Simulation summary

Task: estimate the DFT (PBE) result for Si₄GeSn₃ (Cm) (-1.2% biaxial strain in the (001) plane).
Answer: mean density of states in a window of roughly ±0.2 eV centred on EF 0.034 states/eV per atom, strain energy Es 2.570 meV/atom and ⟨σ∥⟩ (tension positive) -1.283 GPa

Q: What does DFT-LDA give for Ni4AgCuSn2 (P4/mmm) (+2.25% shear strain between [100] and [001])?
A: The mean density of states in a window of roughly ±0.2 eV centred on EF is 0.611 states/eV per atom.